First-principles data

| compound | space group | system | theory | average volume per atom [Å³/atom] |
|---|---|---|---|---|
| InSiSe3 | #148 | - | r2SCAN+rVV10 | 25.0 |
| zinc beryllium telluride (ZnBe2Te3) | #9 | - | r2SCANh | 24.4 |
| MgHf3N | Cmcm | - | DFT-r2SCAN | 17.8 |
| AgZn2BO4 | #121 | - | DFT-HSE06 | 10.5 |
| intermetallic Ca3Ni2Sn7 | #65 | - | r2SCAN+rVV10 | 23.8 |
| intermetallic Zr4CoAl | #124 | spin-unpolarized | DFT-r2SCAN | 19.8 |
| hexagonal GST-147 | - | - | optB86b-vdW | 31.5 |
| MnP-type molybdenum monoarsenide | - | - | DFT-PBEsol | 15.9 |